DFT results

According to DFT (PBEsol), a sheet of W2MoS4Se2 (-3% biaxial strain in its plane) (remark: doubtful) has an ionization potential of 5.76 eV.